Calculated properties

Crystal; System; Theory; Remark; Binding energy of occupied level 8 counted down from the HOMO, degenerate levels counted once [eV]; Binding energy of occupied level 9 counted down from the HOMO, degenerate levels counted once [eV]; Binding energy of occupied level 10 counted down from the HOMO, degenerate levels counted once [eV]; Binding energy of occupied level 11 counted down from the HOMO, degenerate levels counted once [eV]
gaseous GeH3(CF3); name: (trifluoromethyl)germane; G0W0@ωB97X-D3(BJ)//ωB97X-D3(BJ); not checked against measurements; 20.5; 23.4; 38.0; 40.6